Simulation summary

When CuAmOS [P4/nmm] is calculated with r2SCAN meta-GGA, the plasma frequency is 0.87 eV, the rms Fermi velocity is 1.03 ×10⁵ m/s, the resistivity times mean free path is 72.1 ×10⁻¹⁶ Ω m², the lowest plasma frequency is 0.65 eV, the highest plasma frequency is 0.97 eV and the resistivity times mean free path along best axis is 60.8 ×10⁻¹⁶ Ω m².
When C₁₀H₁₈O₆ [P2₁/c, monoclinic] is calculated with r2SCAN+rVV10, the bulk modulus is 17 GPa.
When Rb3UF8 [I4/mmm] is calculated with HSE06 hybrid DFT, the sizes of the largest moments within atomic spheres (U) is 0.88 μB.
We ran r2SCAN meta-GGA on Ca₃Zn₂Ge₃ [Cmcm, orthorhombic] and found that its colour CIELAB (L*) is 78, its colour CIELAB (a*) is 3, its colour CIELAB (b*) is -3 and its colour CIELAB (C*) is 4.
We ran HSE06 hybrid DFT on Cs₂AgPmCl₆ [Fm-3m, cubic] (remark: 4f levels left out) and found that its theoretical least direct gap is 5.38 eV.
When MgIn₃ [I4/mmm, tetragonal] is calculated with r2SCAN meta-GGA, the bulk modulus is 45 GPa.
When vacancy-ordered double perovskite rubidium hexachloropalladate(IV) is calculated with r2SCAN+rVV10 shifted to the HSE06 gap, the direct absorption at 589 nm is 0.00 per μm and the efficiency of an ideal solar cell 0.5 μm thick by direct absorption is 6.2 %.
When Y₂NiPtAl₄ [Amm2, orthorhombic] is calculated with r2SCAN meta-GGA, the colour CIELAB (L*) is 78, the colour CIELAB (a*) is 1, the colour CIELAB (b*) is 2 and the colour CIELAB (C*) is 2.